{"compound": "Li₂MgTiS₄", "space_group": "I4̄", "method": "PBEsol", "ΔH_f [eV atom⁻¹]": -1.32}
{"compound": "CdHgZn₂S₄", "space_group": "I4̄2m", "method": "PBEsol", "ΔH_f [eV atom⁻¹]": -0.61}